Calculated properties

[TASK] interstitial H near the interface of GeO2 on Ge(111), 2.2 Å into the amorphous GeO2 from interface 1, bonded to 1 O at charge +1, bonded to 1 O at charge -1 (remark: one site in one model; a metastable level in HSE06; includes a wider rearrangement of the stack; the H stays a proton, with its electrons on the stack's own atoms; the same calculation in HSE06 missed its lab check): thermodynamic charge-state transition energy (0/-1) from the top of the germanium valence band = 0.43 eV
[r2SCAN meta-GGA] V_Ge near the HfO2/Ge(001) interface, at a depth of 4.7 Å in the Ge from interface 1, between its upper (001) surface and HfO2, site bound to 4 Ge (remark: one site in one model; not converged with the cell's size; the same calculation in HSE06 missed its lab check): thermodynamic charge-state transition energy (-1/-2) from the top of the germanium valence band = 0.02 eV